Computed values

## Sn₂Si in No. 74, Al_{Sn} (next to 4 Sn), 1 of 20 replaced
PBE results
remark: doubtful: it relaxed to a cell whose proportions differ from the given one's by over 8%
substitution energy: 0.12 eV

## SnC in P63mc, Sb substituting for Sn (site 2 of 2), 1 in 16
PBE+D3(BJ) results
remark: doubtful: it includes the strain energy of another functional's geometry
substitution energy: 1.54 eV

## MgP₂SnS₆, Hg_{P} in a sheet, 1 of 6 replaced
rSCAN results
remark: doubtful: it includes the strain energy of another functional's geometry
substitution energy: 2.57 eV

## BeLiAs in No. 129, P_{As}, 1 of 8 replaced
r²SCAN results
remark: doubtful: it includes the strain energy of another functional's geometry
substitution energy: -0.21 eV

## Ga₅InAs₃Sb₃ in No. 156, Ge_{Sb} (site 2 of 3), 1 of 9 replaced
LDA results
remark: doubtful
substitution energy: 0.33 eV

## SiGe in No. 44, Sn_{Ge}, 1 of 16 replaced
r2SCAN+rVV10 results
remark: doubtful: it includes the strain energy of another functional's geometry
substitution energy: 0.38 eV

## CoSnO₂ in No. 166, Sb_{Sn}, 1 of 7 replaced
PBEsol results
substitution energy: 0.61 eV

## Al₃ScC₃ in No. 194, Si_{Al} (4-fold site), 1 of 18 replaced
r²SCAN results
substitution energy: 0.62 eV